Calculated properties

crystal, space group, method, electron effective mass [m_e]
Cd₂Cs₂OSe₂, "C2/m, monoclinic", EV93, 0.28
ordered RbInSe₀.₅S₁.₅, "Pm, monoclinic", HSE06, 0.20